Computed values

Formula	Space group	Method	Result
ZrAuGa	P-6m2	DFT (PBEsol)	bulk modulus 140 GPa
Nd3CuSiS7	P63, hexagonal	r2SCAN+rVV10	energy of formation -1.84 eV per atom